| compound | symmetry | case | method | remark | result |
|---|---|---|---|---|---|
| gallium nitride | - | oxygen–fluorine complex (O_N–F_i), charge +1, spin 1/2, about C1 symmetry, nucleus: N with 4 Ga at 1.93 to 1.96 Å, 2.77 Å from the atom with the most spin | hybrid DFT (HSE06) | this charge is never the stable one | isotropic ¹⁴N hyperfine coupling a 12.4 MHz; axial ¹⁴N hyperfine coupling b (A∥ = a + 2b) 3.95 MHz; quadrupole coupling eQVzz/h of ¹⁴N 0.23 MHz; field-gradient asymmetry η 0.01; net spin on the atom (in its Voronoi cell) 0.071 electrons; net s spin on the atom (in its PAW sphere) 0.005 electrons |
| β-silicon nitride | - | carbon–oxygen complex (C_N–O_i), charge +2, spin 1/2, on the N site with 3 Si at a mean 1.73 Å, about C1 symmetry, nucleus: N with 3 Si at 1.70 to 1.77 Å, 2.87 Å from the atom with the most spin | DD-PBE0 on HSE06 geometries | - | isotropic ¹⁴N hyperfine coupling a 7.21 MHz; axial ¹⁴N hyperfine coupling b (A∥ = a + 2b) 1.83 MHz; quadrupole coupling eQVzz/h of ¹⁴N -2.21 MHz; net spin on the atom (in its Voronoi cell) 0.035 electrons |
| h-boron nitride | - | vacancy–hydrogen complex (V_B–H_i), at the measured lattice, charge 0, spin 1, about C2v symmetry, nucleus: N with 2 B at 1.40 Å, with the most spin, mean of 2 alike | hybrid DFT (HSE06) | - | isotropic ¹⁴N hyperfine coupling a 30.5 MHz; axial ¹⁴N hyperfine coupling b (A∥ = a + 2b) 20.1 MHz; quadrupole coupling eQVzz/h of ¹⁴N 4.69 MHz; field-gradient asymmetry η 0.29; net spin on the atom (in its Voronoi cell) 0.782 electrons; net s spin on the atom (in its PAW sphere) 0.032 electrons |
| aluminum nitride | - | vacancy–vacancy complex (V_Al–V_N), charge -1, spin 1/2, about Cs symmetry, nucleus: N with 4 Al at 1.84 to 1.93 Å, 3.13 Å from the atom with the most spin, mean of 2 alike | DD-PBE0 on HSE06 geometries | - | isotropic ¹⁴N hyperfine coupling a 6.12 MHz; axial ¹⁴N hyperfine coupling b (A∥ = a + 2b) 1.56 MHz; quadrupole coupling eQVzz/h of ¹⁴N 0.45 MHz; net spin on the atom (in its Voronoi cell) 0.030 electrons |
| sinoite (disilicon dinitride oxide) | - | nitrogen–hydrogen complex (N_O–H_i), charge -1, spin 1/2, about Cs symmetry, nucleus: N with 3 Si at 1.70 to 1.77 Å, 1.77 Å from the atom with the most spin, mean of 2 alike | DD-PBE0 on HSE06 geometries | this charge is never the stable one | isotropic ¹⁴N hyperfine coupling a 22.2 MHz; axial ¹⁴N hyperfine coupling b (A∥ = a + 2b) 1.25 MHz; quadrupole coupling eQVzz/h of ¹⁴N -2.32 MHz; net spin on the atom (in its Voronoi cell) 0.051 electrons |
| silicon | - | carbon–nitrogen complex (C_i–N_i), charge 0, spin 1/2, about Cs symmetry, nucleus: N with 3 Si at 1.72 to 1.77 Å, part of the defect, 2.56 Å from the atom with the most spin | hybrid DFT (HSE06) | - | isotropic ¹⁴N hyperfine coupling a -1.05 MHz; axial ¹⁴N hyperfine coupling b (A∥ = a + 2b) 0.21 MHz; quadrupole coupling eQVzz/h of ¹⁴N -1.92 MHz; field-gradient asymmetry η 0.47; net spin on the atom (in its Voronoi cell) -0.002 electrons; net p spin on the atom (in its PAW sphere) -0.003 electrons |
| rutile tin dioxide | - | nitrogen-on-oxygen substitution, charge 0, spin 1/2, about C2v symmetry, nucleus: N with 3 Sn at 2.10 to 2.11 Å, part of the defect and with the most spin | DD-PBE0 on HSE06 geometries | - | isotropic ¹⁴N hyperfine coupling a 30.8 MHz; axial ¹⁴N hyperfine coupling b (A∥ = a + 2b) 41.5 MHz; quadrupole coupling eQVzz/h of ¹⁴N 4.35 MHz; net spin on the atom (in its Voronoi cell) 0.938 electrons |
| 4H-silicon carbide | P63mc | nitrogen in an interstitial position, 4H polytype, charge +2, spin 1/2, about Cs symmetry, nucleus: N with 1 C at 1.27 Å and 2 Si at 1.84 Å, part of the defect and with the most spin | DD-PBE0 on HSE06 geometries | - | isotropic ¹⁴N hyperfine coupling a 16.9 MHz; axial ¹⁴N hyperfine coupling b (A∥ = a + 2b) 25.4 MHz; quadrupole coupling eQVzz/h of ¹⁴N 1.82 MHz; net spin on the atom (in its Voronoi cell) 0.444 electrons |